Simulation summary

| compound | symmetry | case | functional | remark | harmonic mean of the directional hole effective masses [m₀] |
|---|---|---|---|---|---|
| ordered Cd0.5Zn0.5PtF6 | No. 2 | under biaxial strain of -1.5% in the (001) plane | GGA-PBE | doubtful | 3.452 |
| TiSiC2 | No. 156 | - | DFT-LDA | - | 0.771 |